DFT results

reaction Pt(acac)2(g) + 6/5 (CH3)2NNH2(g) → Pt(s) + 6/5 CH3NCH2(g) + 12/5 C2H2(g) + 6/5 HCN(g) + 4 CO(g) + 29/5 H2(g), acac: acetylacetonate by optB88-vdW//rev-vdW-DF2 (remark: this method missed its lab check, putting depositions too far uphill) -> electronic energy of reaction 12.57 eV, free energy of reaction, ΔGr, at 200 °C and a partial pressure of 1 bar for each gas 1.98 eV, free energy of reaction, ΔGr, at 300 °C and a partial pressure of 1 bar for each gas 0.17 eV, free energy of reaction, ΔGr, at 400 °C and a partial pressure of 1 bar for each gas -1.66 eV
reaction Ta((CH3)3CN)(N(CH3)2)3(g) + 2 SiH2Cl2(g) → TaSi2(s) + CH3C(CH2)CH3(g) + 2 CH3NCH2(g) + 2 HCN(g) + 7/2 H2(g) + 4 HCl(g) by RPBE//rev-vdW-DF2 (remark: this method missed its lab check, putting depositions too far uphill) -> electronic energy of reaction 8.29 eV, free energy of reaction, ΔGr, at 200 °C and a partial pressure of 1 bar for each gas 0.87 eV, free energy of reaction, ΔGr, at 300 °C and a partial pressure of 1 bar for each gas -0.44 eV, free energy of reaction, ΔGr, at 400 °C and a partial pressure of 1 bar for each gas -1.76 eV
the reaction W(C6H6)2(g) + 12 N2O(g) → W(s) + C6H6(g) + 6 CO2(g) + 3 H2(g) + 12 N2(g) by rev-vdW-DF2 (remark: this method missed its lab check, putting depositions too far uphill) -> electronic energy of reaction -29.38 eV, free energy of reaction, ΔGr, at 200 °C and a partial pressure of 1 bar for each gas -36.56 eV, free energy of reaction, ΔGr, at 300 °C and a partial pressure of 1 bar for each gas -37.85 eV, free energy of reaction, ΔGr, at 400 °C and a partial pressure of 1 bar for each gas -39.16 eV
reaction 3 MoO2Br2(g) + 4 NH3(g) → Mo(s) + 2 MoOBr3(g) + 2 H2(g) + 2 N2(g) + 4 H2O(g) by rev-vdW-DF2 (remark: this method missed its lab check, putting depositions too far uphill) -> electronic energy of reaction 3.89 eV, free energy of reaction, ΔGr, at 200 °C and a partial pressure of 1 bar for each gas 1.32 eV, free energy of reaction, ΔGr, at 300 °C and a partial pressure of 1 bar for each gas 0.89 eV, free energy of reaction, ΔGr, at 400 °C and a partial pressure of 1 bar for each gas 0.45 eV
reaction ZrCpCl3(g) + 2 SiH4(g) → ZrSi2(s) + CpH(g) + 2 H2(g) + 3 HCl(g) by rev-vdW-DF2 (remark: this method missed its lab check, putting depositions too far uphill) -> electronic energy of reaction 3.16 eV, free energy of reaction, ΔGr, at 200 °C and a partial pressure of 1 bar for each gas 1.45 eV, free energy of reaction, ΔGr, at 300 °C and a partial pressure of 1 bar for each gas 1.11 eV, free energy of reaction, ΔGr, at 400 °C and a partial pressure of 1 bar for each gas 0.76 eV
reaction MoBr4(g) + 6 Si2Cl6(g) → MoSi2(s) + 4 SiBrCl3(g) + 6 SiCl4(g), per MoBr4 consumed by optB88-vdW//rev-vdW-DF2 (remark: this method missed its lab check, putting depositions too far uphill) -> electronic energy of reaction -3.11 eV, free energy of reaction, ΔGr, at 200 °C and a partial pressure of 1 bar for each gas -4.70 eV, free energy of reaction, ΔGr, at 300 °C and a partial pressure of 1 bar for each gas -4.98 eV, free energy of reaction, ΔGr, at 400 °C and a partial pressure of 1 bar for each gas -5.26 eV
reaction 4 HfCpCl3(g) + 1/2 H2(g) + 2 SiH4(g) → HfSi2(s) + 3 HfCl4(g) + 17/2 C2H2(g) + 3 CH4(g) by r2SCAN+rVV10//rev-vdW-DF2 (remark: this method missed its lab check, putting depositions too far uphill) -> electronic energy of reaction 18.84 eV, free energy of reaction, ΔGr, at 200 °C and a partial pressure of 1 bar for each gas 12.37 eV, free energy of reaction, ΔGr, at 300 °C and a partial pressure of 1 bar for each gas 11.09 eV, free energy of reaction, ΔGr, at 400 °C and a partial pressure of 1 bar for each gas 9.80 eV
reaction Al(C2H5)3(g) + 1/2 [Cu(Me-amd)]2(g) → Cu(s) + Al(Me-amd)(C2H5)2(g) + C2H4(g) + 1/2 H2(g), Me-amd: N,N'-dimethylacetamidinate by rev-vdW-DF2 (remark: this method missed its lab check, putting depositions too far uphill) -> electronic energy of reaction -1.15 eV, free energy of reaction, ΔGr, at 200 °C and a partial pressure of 1 bar for each gas -1.94 eV, free energy of reaction, ΔGr, at 300 °C and a partial pressure of 1 bar for each gas -2.08 eV, free energy of reaction, ΔGr, at 400 °C and a partial pressure of 1 bar for each gas -2.22 eV
reaction 2 MoOCl4(g) + 9/4 (CH3)3CNH2(g) → Mo2N(s) + CH3C(CH2)CH3(g) + 5/4 CH3C(CH2)NH2(g) + 3/4 CO2(g) + 1/2 CO(g) + 8 HCl(g) by r2SCAN+rVV10//rev-vdW-DF2 (remark: this method missed its lab check, putting depositions too far uphill) -> electronic energy of reaction 6.20 eV, free energy of reaction, ΔGr, at 200 °C and a partial pressure of 1 bar for each gas 0.36 eV, free energy of reaction, ΔGr, at 300 °C and a partial pressure of 1 bar for each gas -0.66 eV, free energy of reaction, ΔGr, at 400 °C and a partial pressure of 1 bar for each gas -1.68 eV
reaction 22/7 Mo5Si3(s) + Mo(C6H6)2(g) → 33/7 MoSi2(s) + 12 MoC(s) + 6 H2(g) by optB88-vdW//rev-vdW-DF2 (remark: this method missed its lab check, putting depositions too far uphill) -> electronic energy of reaction -3.65 eV, free energy of reaction, ΔGr, at 200 °C and a partial pressure of 1 bar for each gas -7.32 eV, free energy of reaction, ΔGr, at 300 °C and a partial pressure of 1 bar for each gas -7.76 eV, free energy of reaction, ΔGr, at 400 °C and a partial pressure of 1 bar for each gas -8.23 eV
the reaction Co(tmeda)Cl2(g) + 3 SiH3N(CH3)2(g) → CoSi2(s) + tmeda(g) + 3 HN(CH3)2(g) + SiCl2(g) + 3 H2(g), tmeda: tetramethylethylenediamine by RPBE//rev-vdW-DF2 (remark: this method missed its lab check, putting depositions too far uphill) -> electronic energy of reaction -0.66 eV, free energy of reaction, ΔGr, at 200 °C and a partial pressure of 1 bar for each gas -3.00 eV, free energy of reaction, ΔGr, at 300 °C and a partial pressure of 1 bar for each gas -3.47 eV, free energy of reaction, ΔGr, at 400 °C and a partial pressure of 1 bar for each gas -3.94 eV
reaction NiCp(NO)(g) + 11/2 O2(g) → Ni(s) + 5 CO2(g) + 3/2 H2(g) + NO(g) + H2O(g) by optB88-vdW//rev-vdW-DF2 (remark: this method missed its lab check, putting depositions too far uphill) -> electronic energy of reaction -21.90 eV, free energy of reaction, ΔGr, at 200 °C and a partial pressure of 1 bar for each gas -23.14 eV, free energy of reaction, ΔGr, at 300 °C and a partial pressure of 1 bar for each gas -23.37 eV, free energy of reaction, ΔGr, at 400 °C and a partial pressure of 1 bar for each gas -23.60 eV